DFT results

crystal, symmetry, system, functional, remark, result
bare Ru(0001), -, "reaction CHO2* → H* + CO2 at a full inhibitor layer of HCOOH (bound by HCOOH → CHO2* + ½ H2; 7.6 per nm²), 1.57 nm² cell", optB88-vdW//r²SCAN+rVV10, r2SCAN+rVV10 missed its lab check on layers' densities and losses; a higher saddle may lie on the way, activation barrier 1.10 eV
gas-phase reaction Al(C2H5)2(acac) → Al(C2H5)2 + acac, -, acac: acetylacetonate, ωB97M-V//PBE0-D3(BJ), not checked against measurements, reaction enthalpy at 298 K 585.4 kJ/mol
one Nb atom on defect-free freestanding single-layer 1H-MoTe2, -, at the lowest-energy site, r²SCAN+rVV10, -, distance from the sheet's mid-plane 0.00 Å; Bader charge of Nb 1.11 e; Hirshfeld moment of Nb 0.02 μB; net spin moment 1 μB; shortest Nb-Mo distance 2.53 Å; shortest Nb-Te distance 2.67 Å
Cu substituting for one Al atom in the first atomic layer of Al-terminated γ-TiAl(110), -, indices given with respect to the four-atom unit cell, rev-vdW-DF2, this method missed its lab check on pure metals, "substitution energy (Cu taken from solid Cu, Al returned to solid Al) 0.62 eV; segregation energy (from the like site 5.5 Å deep, negative if this site is favored) -0.08 eV"
gaseous WO2I2, -, -, PBE0-D3(BJ), -, W-O distance (centre to ligand) 1.687 Å; W-I distance (centre to ligand) 2.601 Å; intrinsic atomic orbital charge on the central W 1.46 e; Bader charge on the central W 2.39 e
"amorphous MoO3, OH coverage 4.1 nm⁻² (native MoOx model)", -, "reaction MoCl5 → MoCl4* + Cl* at a full inhibitor layer of aniline (bound by aniline + OH* → C6H6N* + H2O; 2.7 per nm²), surface cell area 1.46 nm²", optB88-vdW//r²SCAN+rVV10, "not checked against measurements; a structure isn't fully relaxed; from a constrained structure, not a true saddle; one patch of a glass that a learned potential made", "transition-state energy (relative to the separated reactants) -1.01 eV; activation barrier (from the adsorbed state) 0.33 eV; shift of the transition-state energy by the inhibitor (inhibited less uninhibited surface, each at its best site) -0.13 eV"
amorphous indium gallium zinc oxide with an atomic ratio of In:Ga:Zn = 3:1:1, -, "Ga atom (bonded to 4 O at 1.81 to 1.91 Å), quenched structure 3, no defects", r²SCAN, such values missed their lab check; a learned potential made the glass, quadrupole coupling C_Q of ⁷¹Ga 16.6 MHz; field-gradient asymmetry η 0.58
single Cl adatom on clean AlN(10-10), -, -, transition-state theory on rev-vdW-DF2 with r²SCAN+rVV10's prefactor, the same calculation in r2SCAN+rVV10 missed its lab check on barriers, rate per path of hopping in the second easiest direction (25 °C) 2.5e-13 s⁻¹; rate per path of hopping in the second easiest direction (100 °C) 3.1e-08 s⁻¹; rate per path of hopping in the second easiest direction (250 °C) 0.020 s⁻¹; rate per path of hopping in the second easiest direction (400 °C) 33 s⁻¹
β-Si3N4(0001) with 6.0 NH2 and 6.0 NH per nm², -, "Si atom (in ClH3NSi; bonded to H, N and Cl, and to N of the surface) of the adsorbed product of the step N-SiHCl2* + NH3 → N-SiHCl(NH2)* + HCl (earlier: SiHCl3 binds at N-H and loses Cl as HCl), coverage 0.67 per nm²", HSE06 ΔSCF on r²SCAN+rVV10 geometries, "its lab check passed, but had no case like this; the product may have lower forms", "core-level Si 2p3/2 binding energy (from the vacuum level of the adsorbate-free surface, calibrated to one measured line) 106.15 eV; core-level Si 2p3/2 binding-energy shift (relative to the substrate's own line) 1.47 eV"
gas-phase reaction As(OSiMe3)3 → As(OSiMe3)2 + OSiMe3, -, -, a collision-limit estimate on ωB97M-V//PBE0-D3(BJ), not checked against measurements, log10 of an upper bound on the high-pressure rate constant in s⁻¹ (200 °C) -23.0; log10 of an upper bound on the high-pressure rate constant in s⁻¹ (300 °C) -15.3; log10 of an upper bound on the high-pressure rate constant in s⁻¹ (400 °C) -9.9
ZrO2 (zirconia), P4_2/nmc, "point defect W_{Zr}, atoms exchanged with reservoirs of the pure elements", HSE, a hybrid suits this metal reservoir poorly; not checked against measurements, formation energy with Fermi level in mid gap 4.55 eV; most stable charge with Fermi level in mid gap 2 e; formation energy with Fermi level at valence band top (charge +2) -1.19 eV; formation energy with Fermi level at valence band top (charge +1) 2.31 eV; formation energy with Fermi level at valence band top (charge 0) 6.25 eV; formation energy with Fermi level at valence band top (charge -4) 26.50 eV
one Bi atom on free-standing pristine monolayer 1T-TiS2, -, -, r²SCAN+rVV10, this method missed its lab check, "binding energy (at its deepest site, against the free atom, positive if bound) 1.29 eV; energy relative to the free atom (at the transition state for passing through) 2.50 eV; energy relative to bulk Bi (at its deepest site) 1.25 eV; energy relative to bulk Bi (at the transition state for passing through) 5.05 eV"
molybdenum–antimony neutral-atom pair in isolation, -, "most stable electronic state found, E = 0 for the dissociated atoms", scalar-relativistic MP2, not checked against measurements, interaction energy (1.4 Å apart) 49.03 eV; interaction energy (1.5 Å apart) 32.61 eV; interaction energy (1.8 Å apart) 7.858 eV; interaction energy (2 Å apart) 1.862 eV; interaction energy (2.2 Å apart) -0.521 eV; interaction energy (2.4 Å apart) -1.357 eV
Mo3Ir, Pm-3n, r2SCAN structure, PBEsol + Boltzmann transport with a constant mean free path, not checked against measurements; the lattice has imaginary phonons at 295 K in one or more functionals, "transverse orbital magnetoresistance Δρ/ρ (averaged over three axes, with field times mean free path at 100 T nm) 3.9 %; transverse orbital magnetoresistance Δρ/ρ (averaged over three axes, with field times mean free path at 1000 T nm) 76 %; longitudinal orbital magnetoresistance Δρ/ρ (averaged over three axes, with field times mean free path at 100 T nm) 1.9 %; longitudinal orbital magnetoresistance Δρ/ρ (averaged over three axes, with field times mean free path at 1000 T nm) 20 %"
surface reaction CHCHCHCHC_ads → CHCHCHC_ads + CH_ads at the Al/Ni-terminated (110) surface of NiAl, -, -, harmonic transition-state theory on RPBE//rev-vdW-DF2, -, "log10 of the forward rate constant in s⁻¹ (200 °C) -4.6; log10 of the forward rate constant in s⁻¹ (300 °C) -1.6; log10 of the forward rate constant in s⁻¹ (400 °C) 0.5; log10 of the backward rate constant in s⁻¹ (300 °C, per site at unit coverages) 3.3"
gas-phase reaction Ru(CO)4(NMe3) → Ru(CO)4 + NMe3, -, -, PBE0-D3(BJ), -, Ru-N distance to the leaving ligand in the reactant 2.247 Å; total Wiberg-Mayer bond order to the leaving ligand 0.29; relaxed force constant of the bond that breaks 125 N/m; Bader charge on the leaving ligand in the reactant 0.17 e; electronic dissociation energy to unrelaxed fragments 185 kJ/mol
(111) surface of copper carrying 4.6 Cl per nm² on the terrace, -, "etch step *CuCl + *Cl → CuCl2(g) (the Cu is an adatom, and takes Cl from the terrace), 0.88 nm² supercell", RPBE//r²SCAN+rVV10, not checked against measurements, "reaction energy (to the adsorbed products, before desorption) -0.48 eV"
Ga-Zn-O in the amorphous phase (Ga:Zn at. ratio 1:1), -, "Zn atom (bonded to 5 O; 3.70 Å from the defect) at an O vacancy holding one H (charge -1; as H on metal; the missing O was bonded to 1 Ga and 3 Zn; nearest metals Ga at 1.5 Å, Zn at 1.7 Å, Zn at 1.8 Å, Zn at 2.0 Å and Ga at 3.3 Å)", LAK on r²SCAN geometries, "such values missed their lab check; a learned potential made the glass; metals trap two of the electrons, and in HSE06 such forms are almost never as stable as charge +1", quadrupole coupling C_Q of ⁶⁷Zn -18.5 MHz
α-Al2O3(0001) slab with a fluorinated surface holding 15.3 F per nm², -, "reaction Al* + 3 F* + THF(g) → Al vacancy + AlF3(THF)(g) at a top Al atom (originally bonded to 3 O and 3 F), 1.37 nm² supercell", r²SCAN+rVV10, not checked against measurements, overall reaction energy per atom removed 3.05 eV
amorphous SiO2 with 4.1 OH/nm², -, "reaction O-[C4H12NSi]* + Ru(EtCp)(NC4H4) → O-Ru(NC4H4)* + [C4H12NSi]EtCp (Ru(EtCp)(NC4H4) = (ethylcyclopentadienyl)(pyrrolyl)ruthenium) at a full inhibitor layer of bis(dimethylamino)dimethylsilane (bound by SiMe2(NMe2)2 + H* → SiC4H12N* + C2H7N; 2.1 per nm²), surface cell area 1.45 nm²", r²SCAN+rVV10, "not checked against measurements; a higher saddle may lie on the way; from a constrained structure, not a true saddle; one patch of a glass that a learned potential made; the slab has a lower form", transition-state energy (relative to the separated reactants) 3.02 eV; activation barrier (from the adsorbed state) 3.70 eV
RhCl(PF3)2* dissociation into RhCl(PF3)* and PF3* on Cl-precovered Rh(111) (2.5 Cl/nm²), -, supercell area of 1.57 nm², harmonic transition-state theory on r²SCAN+rVV10//rev-vdW-DF2, "the same calculation in rev-vdW-DF2 missed its lab check on clean surfaces' barriers; no saddle, as the path falls straight to the products; the slab's lower magnetic state isn't used; may be too fast, as any rise to the separated fragments isn't counted", "log10 of the reaction probability per collision from the gas (300 °C, if the layer doesn't block it) 0.0"
hydrogen-free a-SiOC containing 9 at.% carbon (Si42C10O64 cell), -, "reaction Si-O + HF → Si-F + H-O of one molecule with one Si-O bond, one site selected for low final-state energy, d(Si–O) = 1.68 Å, ∠Si–O–Si = 125°, attacked Si with 3 O and 1 C neighbors, leaving O with 2 Si", transition-state theory on r²SCAN+rVV10, not checked against measurements; the glass is a bond-switching model; may be several orders of magnitude too high; no tunnelling or back reaction, "log10 of the rate constant in s⁻¹ (once the molecule is beside the bond, 25 °C) 5.3; log10 of the rate per bond in s⁻¹ (in equilibrium with the gas at 1 bar, 25 °C) 5.2"
Ta2N, P-31m, "Al migration by the vacancy mechanism, on Ta's site, paired with a vacancy of Ta", optB86b-vdW on r²SCAN geometries, not checked against measurements; activation energies built on it missed their lab check, migration barrier (within the (001) plane) 3.44 eV; upper bound on the migration barrier (in all three dimensions) 3.76 eV; top of the highest hop in which the guest moves (above the lowest guest-vacancy pair) 0.81 eV
the reaction CH3N* → CH2N* + H* on Si-terminated NbSi2(10-12), -, -, rev-vdW-DF2, this method missed its lab check; the surface itself rearranges, activation barrier from the adsorbed reactant 0.91 eV